- fergusonite yttrium niobate (No. 15), yttrium-site silver, 1 in 8: DD-RSH-CAM calculated width of the largest electronic gap close to E_F 3.663 eV, calculated ε(lowest unoccupied) − ε(highest occupied) 2.541 eV; vs measured: undoped YNbO4 (C2/c): band gap 4.1 eV
- Mg3Cd2Zn3O8 (No. 6), zinc-site indium (site 3 of 3), 1 in 6: vdW-DF2 calculated width of the largest electronic gap close to E_F 0.744 eV, calculated ε(lowest unoccupied) − ε(highest occupied) 0.000 eV
- beta-selenium dioxide, selenium-site arsenic (site 1 of 2), 1 in 8: r²SCAN+rVV10 calculated width of the largest electronic gap close to E_F 2.639 eV, calculated ε(lowest unoccupied) − ε(highest occupied) 0.748 eV
- Ba2ZnO3 (No. 15), zinc-site antimony, 1 in 4: HSE06 calculated width of the largest electronic gap close to E_F 2.399 eV